Simulation summary

Compound  Space group  Case  Theory  Remark  Result
gas-phase dissociation InMe2(nBu)⁺ → InMe2 + nBu⁺ (rearranged)  -  -  ωB97M-V//ωB97X-D3(BJ)  not checked against measurements  fragmentation energy at 0 K 2.03 eV
bare Cu(111)  -  reaction EtOH → OEt* + H* (by O-H scission; EtOH = ethanol), 0.88 nm² cell, gas at 10 Pa  transition-state theory on optB88-vdW//r2SCAN+rVV10  r2SCAN+rVV10 missed its lab check on sticking probabilities  Arrhenius activation energy of the reaction from the adsorbed state at 250 °C 1.04 eV; decadic logarithm of the rate coefficient in s⁻¹ for reaction out of the adsorbed state at 250 °C 2.9; log10 of the backward rate constant (s⁻¹) at 250 °C 3.1; log10 of the reactive sticking probability at 250 °C -8.8
gas-phase reaction MgCl(OtBu) → MgCl + OtBu  -  -  CCSD(T)//PBE0-D3(BJ)  not checked against measurements  reaction enthalpy for bond cleavage at 298 K 410.3 kJ mol⁻¹
bixbyite indium oxide  Ia-3, no. 206  diffusion of interstitial Co, path: the lowest for long-range travel, charge +2  r²SCAN  a rival form or path lies close; the supercell may bias an open shell's anisotropy; a doubtful electronic state; it may have changed its form; not checked against measurements  E_m at +2% biaxial (001) in-plane strain, most favourable orientation 0.558 eV
CH₃NC(CH₃)NCH₂* fragmentation step giving CH₃CNCH₂* + CH₃N* on a NiSi(111) slab with an Ni/Si mixed termination  -  -  rev-vdW-DF2  the surface itself rearranges  d(C–N) at the transition state for the bond being cleaved 1.89 angstrom; rigid-slab imaginary frequency at the first-order saddle point, given as a positive number 306 cm⁻¹; net Bader charge of the adsorbate at the transition state -2.69 e; ΔE_ZPE‡ for the forward reaction -0.09 eV
amorphous In-Ga-Zn oxide (In:Ga:Zn = 2:1:2)  -  O atom (bonded to 1 In, 1 Ga and 1 Zn; 2.72 Å from the defect) at an O vacancy holding two H (charge +2; as one H on metal and a hydroxyl; the missing O was bonded to 2 In, 1 Ga and 1 Zn; nearest metals Zn at 1.9 Å, In at 2.2 Å, Ga at 2.4 Å, In at 2.6 Å and Zn at 3.2 Å)  r²SCAN  such values missed their lab check; a learned potential made the glass  electric quadrupole coupling constant C_Q of the O-17 nucleus 4.41 MHz; electric-field-gradient (EFG) asymmetry η 0.29
tetragonal Zr₂Cu  -  r2SCAN structure  PBEsol + Boltzmann transport with a constant mean free path  not checked against measurements; the lattice has imaginary phonons at 295 K in one or more functionals  transverse Lorentz-force magnetoresistance Δρ/ρ (mean over three axes, B × MFP = 100 T nm) 2.0 %; transverse Lorentz-force magnetoresistance Δρ/ρ (mean over three axes, B × MFP = 1000 T nm) 45 %; orbital Δρ_∥/ρ_0 averaged over three axes at Bℓ = 100 T·nm 1.1 %; orbital Δρ_∥/ρ_0 averaged over three axes at Bℓ = 1000 T·nm 18 %
Ni-In compound Ni₂In₃  P-3m1, no. 164  r2SCAN structure  PBEsol + Boltzmann transport with a constant relaxation time  the same calculation in r2SCAN missed its lab check on Hall coefficients for a constant mean free path  295 K ordinary Hall coeff. (low field, B along a, − for electrons, + for holes) 2.79 ×10⁻¹⁰ m³/C; ordinary weak-field Hall coefficient at 295 K with the field along the c axis (negative for electron-like carriers) 4.00 ×10⁻¹⁰ m³/C; orientation-averaged normal Hall coefficient at 295 K (low field, negative for n-type conduction) 3.19 ×10⁻¹⁰ m³/C
polar tetragonal (P4mm) PbTiO₃(001) slab between the (001) faces of two short-circuited platinum electrodes  -  21 cation planes thick, ending in TiO2, fcc Pt strained to fit the film, abrupt single-domain model  HSE06 band edges on the r2SCAN+rVV10 line-up  this method missed its lab check  electron barrier Φ_e at the interface with negative bound polarization charge 1.36 eV; electron Schottky barrier height with polarization pointing toward the interface 0.90 eV; hole Schottky barrier height with polarization pointing away from the interface 1.57 eV; E_F − E_V at the interface that the polarisation points towards 2.03 eV
fifth intermediate in the aqueous cleavage of the Si-N bond of Si(NH2)2F-NHSiH3 (a cluster model of silicon nitride) by acetic acid  -  3 further explicit waters, etchant at 1 mol/L, associative path; at this point: adduct  ωB97M-V/SMD//B3LYP-D4  -  Wiberg bond order (WBO) of the silicon–nitrogen bond to the leaving group 0.50; q_IAO(central Si) 1.80 e; charge of the departing N atom in the intrinsic atomic orbital basis -0.96 e
one Mn atom on suspended single-layer 1H-WS₂ with one O substituting for S on the upper side  -  -  r2SCAN+rVV10  this method missed its lab check  maximum binding energy over all sites, relative to the free atom (positive = bound) 1.07 eV; energy at the top of the pass-through barrier, relative to the atom far from the sheet 2.70 eV; lowest-energy-site energy with respect to bulk manganese 2.39 eV; formation energy of the pass-through transition state, referenced to bulk Mn 6.15 eV; energy at the most stable site relative to an adatom on the pristine sheet -0.44 eV; energy relative to an adatom on the pristine sheet at the transition state for passing through 3.32 eV
4H-silicon carbide  P6₃mc, no. 186  Rh atom occupying a Si lattice site, on the hexagonal site of Si, net spin 1 μB at charge 0 and 2 μB at charge -1  r²SCAN  such barriers missed their lab check, and real ones can be far lower  ΔE_b for e⁻ capture (Marcus), initial charge state 0 0.21 eV; ΔE_b for h⁺ capture (Marcus), initial charge state -1 2.11 eV
gas-phase ion-pair formation e⁻ + Hdmae → (CH3)2NCHCH2OH⁺ + H⁻ + e⁻  -  parent molecule: 2-dimethylaminoethanol  CCSD(T)//ωB97X-D3(BJ)  not checked against measurements  reaction threshold energy from thermochemistry at 0 K 8.51 eV
surface reaction TaBr₂(ads) + H(ads) → TaBr(ads) + HBr(ads) on N-terminated ε-TaN(10-11)  -  -  RPBE//rev-vdW-DF2  this method puts whole depositions too far uphill  energy change of the surface reaction, each species adsorbed on its own 2.26 eV
InGaZnO4  P2/m  N on O's site next to W on In's site, Ga and Zn ordered in rows, charge +2, on the In site with 6 O at 2.17 to 2.23 Å and the O site with 1 Ga at 1.94 Å and 3 In at 2.21 to 2.23 Å, atom: W with 1 N at 1.80 Å and 5 O at 1.95 to 2.35 Å, part of the defect  r2SCAN ΔSCF  such values missed their lab check, which had only other elements; less sure, as charge may have moved towards the hole  W 4f BE shift referenced to the tungsten-on-gallium defect with charge +3 -1.18 eV; final-state contribution to the W 4f core-level shift relative to W on the Ga site in charge state +3 -0.12 eV
silicon (Si)  -  complex of H in an interstitial position and substitutional Ge, charge 0, spin 1/2, about C3v symmetry, nucleus: Si with 4 Si at 2.34 to 2.36 Å, 5.66 Å from the atom with the most spin, mean of 3 alike  HSE06  this charge is never the stable one; probably depends on the cell's size; the isotropic part lacks core polarization  ²⁹Si isotropic hf coupling (A_xx + A_yy + A_zz)/3 -30.4 MHz; silicon-29 dipolar hyperfine coupling constant (A∥ − A_iso)/2 -0.99 MHz
gaseous Ru(acac)⁺  -  triplet, cation of: (acetylacetonato)ruthenium  PBE0-D3(BJ)//ωB97X-D3(BJ)  the singlet is spin-contaminated, so the true gap is probably about twice this  singlet energy relative to the triplet (without ZPE) 0.38 eV
(100) face of Cu₂O with 5.6 bridging OH groups per square nanometer, as a model of natively oxidized copper, against methylated amorphous SiO₂ with 2.8 Si-CH₃ and 1.4 OH groups per square nanometer, as a model of SiOCH  -  initial uptake of bis(ethylcyclopentadienyl)ruthenium after the inhibitor acetylacetone (enol) (100 Pa; a full layer wherever it stays), precursor at 10 Pa  transition-state theory on HSE06-D3(BJ)//r2SCAN+rVV10 (no better than guessing on published processes)  r2SCAN+rVV10 missed its lab check on sticking probabilities; first steps on ideal surfaces, not a film's selectivity; one patch of a glass that a learned potential made; the slab may have a lower form; this approach missed its lab check on selectivity; uptake on SiOCH may be too high; uptake on oxidised Cu may be too low  log10 of the uptake rate on oxidised Cu over that on SiOCH at 250 °C -15.1; log10 of the uptake rate on oxidised Cu over that on SiOCH at 350 °C -12.8
a 4-layer stack of H-MoTe2 in AbA BcB AbA BcB stacking  -  sites lettered from the bottom, anions in capitals, doped by two symmetric gates, carriers at 300 K, atoms held fixed  rev-vdW-DF2 with spin-orbit coupling  not checked against measurements  fraction of the added charge held by layer 1 from the bottom with the stack doped to 0.3×10¹³ electrons per cm² 0.17; fraction of the added charge held by layer 2 from the bottom with the stack doped to 0.3×10¹³ electrons per cm² 0.29; fraction of the added charge held by layer 3 from the bottom with the stack doped to 0.3×10¹³ electrons per cm² 0.40; fraction of the added charge held by layer 4 from the bottom with the stack doped to 0.3×10¹³ electrons per cm² 0.14; fraction of the added charge held by layer 1 from the bottom with the stack doped to 1×10¹³ electrons per cm² 0.19; fraction of the added charge held by layer 2 from the bottom with the stack doped to 1×10¹³ electrons per cm² 0.28
gaseous HfCl3(NMe2)⁻  -  doublet, anion of: trichloro(dimethylamido)hafnium  ωB97X-D3(BJ)  -  net Hirshfeld charge on the Hf atom 0.37 e; charge on each chlorine atom by Hirshfeld partitioning -0.36 e; net Hirshfeld charge on the dimethylamide ligand -0.30 e; Hirshfeld spin density on Hf 0.80; per-atom Cl Hirshfeld spin population 0.04; Hirshfeld ρ_spin(NMe₂) 0.08
titanium monosilicide (TiSi)  Pnma, no. 62  (100) surface plane, outer planes as cut: Si/Ti/Ti/Si at depths of 0.0/0.9/1.8/2.7 Å, axes: 6.5 × 3.6 × 5.0 Å  rev-vdW-DF2  not checked against measurements  electron work function 4.89 eV
Σ3 [1-10] asymmetric tilt grain boundary with boundary planes (22-1) and (001) in bcc W  -  -  r²SCAN  not checked against measurements  work of decohesion to relaxed, pristine free surfaces 6.51 J m⁻²; bulk cleavage energy on the grain boundary planes 8.30 J m⁻²
model Ru native oxide: disordered RuO₂ overlayer on Ru(0001), 3.8 OH per nm²  -  H2 adsorbed, 1.57 nm² cell  RPBE//r2SCAN+rVV10  not checked against measurements; its electronic state is in doubt; one patch of a glass that a learned potential made  energy of molecular adsorption, with negative values meaning bound 0.19 eV
OH-terminated amorphous Ta₂O₅ (4.7 OH nm⁻²)  -  tetrakis(dimethylamido)molybdenum adsorbed, 1.27 nm² cell, gas at 10 Pa  transition-state theory on rev-vdW-DF2//r2SCAN+rVV10  not checked against measurements; one patch of a glass that a learned potential made; the slab has a lower form  log10 of the equilibrium fractional coverage of the molecular (non-dissociated) precursor state at 250 °C, ignoring its reactions -9.3